A complex of antisite Si on the Hf sublattice and F replacing O in HfSiO4 [No. 141] (charge 0, spin 1/2, about C1 symmetry, nucleus: Hf with 8 O at 2.05 to 2.30 Å, 3.17 Å from the atom with the most spin) was studied in PBEsol on HSE06 geometries (remark: the isotropic part lacks core polarization), where its isotropic ¹⁷⁷Hf hyperfine coupling a equals 2.82 MHz and its axial ¹⁷⁷Hf hyperfine coupling b (A∥ = a + 2b) equals 0.19 MHz. Within r2SCAN, Cu_Sc substitutional defect at the coincidence-site interface of Al3Sc(111) and Ta-terminated WC-structured TaN(0001) (A = 0.87 nm² per solute, coincidence lattice of 1:4 surface meshes, azimuthal rotation 0°, TaN strained by -1.6% and -1.6%) (remark: not checked against measurements; an idealized interface, with no sites tried inside the TaN; the host has moments that may be an artifact; the conductor would break within itself first) is found to have a free-surface segregation energy from a substitutional site in bulk Al3Sc (negative if bound) (solute on the TaN fracture surface) of -0.08 eV. Within PBEsol (partly with r2SCAN force constants) + T-matrix and Boltzmann transport, Cu replacing Zn in ZnO (orientation-averaged, defect charge +1, spin moment 2 μ_B, concentration 1·10²⁰ cm⁻³, neglecting scattering by free electrons and holes) (remark: the same calculation in r2SCAN missed its lab check on dopants that give free carriers; the defect's scattering is probably a little low; leaves out scattering by the defect's spin or reorientation; the change in the bonds probably reaches beyond the atoms calculated; from a small supercell, whose images affect the defect strongly; sensitive to a small gap between the defect's levels) is found to have a reduction of the lattice thermal conductivity at 300 K of 22 % and an added thermal resistivity at 300 K of 6.0 m K/kW. The removal of one surface atom as Ag(g) on silver (111) surface, bare before adsorption, with 3.5 × 10¹⁴ Br atoms/cm² adsorbed (surface area of 0.86 nm² per cell) was studied in rev-vdW-DF2//r2SCAN+rVV10 (remark: not checked against measurements; an upper bound), where its removal energy (at the easiest site found, with any ligands taken from the surface) equals 3.10 eV. the sublimation 1/2 Ba2(C9H19N4)4(s) → BaC18H38N8(g) (C9H19N4 has SMILES CC(=CC(C)=NN(C)C)[N-]N(C)C) (molecular crystal, space group P-1, Z = 1 in the primitive cell) was studied in r2SCAN-D4//rev-vdW-DF2 (remark: the same calculation in rev-vdW-DF2 missed its lab check on differences between like compounds), where its static sublimation energy (no vibrations) equals 178.3 kJ/mol and its sublimation enthalpy at 298 K equals 171.7 kJ/mol. Rh replacing Ti in tetragonal SrTiO3 (total spin moment of 1 μB in the 0 charge state and 0 μB in the -1 charge state) was studied in DD-r2SCAN + one-dimensional multiphonon theory with HSE06 coupling (remark: depends on the cell's size; may include a distortion of the host itself; such values missed their lab check badly, and real capture can be far faster), where its direct multiphonon capture cross-section at 300 K (electron capture at charge 0) equals 2.1e-20 cm². Within LAK on r2SCAN geometries, an O atom (bonded to 2 In and 2 Zn; 3.90 Å from the defect) at interstitial H (charge +1; as a hydroxyl; nearest metals Zn at 2.4 Å, Zn at 2.4 Å, Zn at 2.5 Å, In at 2.7 Å and Zn at 2.7 Å) in amorphous InZnO_x (In/Zn = 1/5) (remark: such values missed their lab check; a learned potential made the glass) is found to have a quadrupole coupling C_Q of ¹⁷O of 4.47 MHz. polar monolayer CuInP2S6 carrying a H-WTe2 monolayer on top (√3×√3 on 1×1 cells, rotated by 30°, the polar layer strained to fit, the polar layer's dipole towards H-WTe2, which lies on its side with the Cu) was studied in rev-vdW-DF2 with spin-orbit coupling (remark: not checked against measurements), where its valence band offset (H-WTe2's edge minus the polar layer's) equals 1.252 eV, its valence band edge of H-WTe2 relative to the vacuum below the polar layer equals -5.241 eV, its conduction band offset (H-WTe2's edge minus the polar layer's) equals 0.297 eV and its conduction band edge of H-WTe2 relative to the vacuum below the polar layer equals -4.433 eV. Within optB86b-vdW, MoSSe (S-Mo-Se upward) sliding atop MoSSe (Se-Mo-S upward) from AbA BcB to AbA CaC stacking (anion sites in capitals, lowest plane first, at a biaxial strain of -2%) (remark: not checked against measurements; sensitive to the choice of valence shells) is found to have an interlayer binding energy of 25.46 meV/Å², a sliding barrier of 15.60 meV per unit cell, a sliding barrier per area of 1.803 meV/Å² and a peak interlayer shear stress of 500 MPa. Within ωB97M-V/SMD//B3LYP-D4, the wet-chemical step in which aqueous HF2⁻ breaks the Si-Cl bond on post-halogen-etch silicon (modeled as the cluster Si(SiH3)3-Cl) (6 extra explicit H2O, [etchant] = 1 M, associative pathway) (remark: this method missed its lab check) is found to have an electronic energy of the reactant complex relative to the separated reactants of -39.0 kJ/mol, an electronic energy of the intermediate relative to the separated reactants (adduct) of -62.5 kJ/mol and an electronic energy of the product complex relative to the separated reactants of -79.8 kJ/mol. Y/F co-substituted tetragonal Hf0.5Zr0.5O2 of space group P42/nmc, with Y on 3.12% of cation sites and F on 1.56% of anion sites (fully relaxed Zr16Hf15YO63F supercell, one special quasi-random structure) was studied in r2SCAN+rVV10 (remark: not checked against measurements), where its mean optical permittivity equals 4.88. Within r2SCAN, an O atom (neighbours Ga at 1.82 Å (which has 4 O), Ga at 1.83 Å (4 O), Zn at 2.03 Å (4 O)) in amorphous GaZnO_x (Ga/Zn = 2/1) (non-defective cell, melt-quench realization 3) (remark: not checked against measurements; a learned potential made the glass) is found to have an initial-state O 1s binding-energy shift (relative to its element's mean in the defect-free film) of 0.00 eV. Sc on Zr's site next to Si on Zr's site in monoclinic ZrO2 [P21/c] (charge -1, atom: Si with 4 O at 1.64 to 1.72 Å, part of the defect) was studied in PBEsol ΔSCF on r2SCAN geometries (remark: such values missed their lab check; the frozen core may make Si's shifts 10 to 20% too large), where its core-level Si 2p binding-energy shift (relative to Si on Zr's site at charge 0) equals -0.31 eV. A complex of N replacing O and F replacing O in rutile SnO2 [No. 136] (charge 0, C2v symmetry, local vibrational mode: the highest of 3) was studied in HSE06 at r2SCAN's lattice (remark: its lab check passed, but had no case like this; may lie within the host's longitudinal optical band), where its harmonic wavenumber equals 817 cm-1. Within BEEF-vdW on rev-vdW-DF2 geometries, an ordered monolayer of the amine C6H7N (R-NH2 → RNH2*, R = phenyl) on unmodified copper (100) (remark: this kind of calculation missed its lab check; at one density or more, not every molecule is bonded to the surface) is found to have a packing density with the lowest energy per molecule (out of 3.94, 4.51 and 5.26) of 3.94 molecules/nm². Within PBEsol, the band of the C-C stretch of CH3 bonded to C (mixed with the N-C stretch of CH2 bonded to C and N; the lower in wavenumber of 2 such; 2 modes per cell) at the reacting site after the step N-H* + Hf(NEtMe)4 → N-Hf(NEtMe)3* + HNEtMe on fully passivated Si(100)-2×1 with one NH2 on each dimer atom along one side of the row and one H on each along the other (in-plane cell area of 1.2 nm²) (remark: the product may have lower forms) is found to have a harmonic wavenumber (intensity-weighted mean) of 870 cm-1.